DFT results

| crystal | symmetry | system | theory | work function φ [eV] |
|---|---|---|---|---|
| Mn2P(110) surface | Fm-3m | - | r²SCAN | 4.32 |
| RuCuZn2(331) surface | Fm-3m | - | r²SCAN | 4.68 |
| Ra2Ge(211) surface | Fm-3m | - | r²SCAN | 2.26 |
| Pd2CoIn | I4/mmm | (112) surface | PBEsol | 4.63 |
| Cr2Mn3H5(301) surface | C2/m | - | r²SCAN | 4.19 |
| Ni9Sn(131) surface | Cmmm | - | r²SCAN | 4.54 |
| ZrCo3 | R-3m | (11-26) surface | r²SCAN | 4.19 |
| Fe2TiAl(210) surface | Fm-3m | - | r²SCAN | 3.98 |
| Ba3BiO6(11-3) surface | P21/c | - | r²SCAN | 4.92 |
| YCo2NiZn2(100) surface | Cmmm | - | r²SCAN | 4.01 |
| Hf4Ta3 | P6/mmm | (10-11) surface | r²SCAN | 3.81 |
| FeSi(110) surface | Pm-3m | spin-paired calculation | r²SCAN | 4.97 |
| Zn2SnSb2(601) surface | C2/m | - | r2SCAN+rVV10 | 4.77 |
| Tb6Al3Sb | Pmc21 | (110) surface | r²SCAN | 3.59 |
| SrNi5(001) surface | Pnma | - | r²SCAN | 2.69 |
| Ti2VGa(001) surface | Cmcm | - | r²SCAN | 4.44 |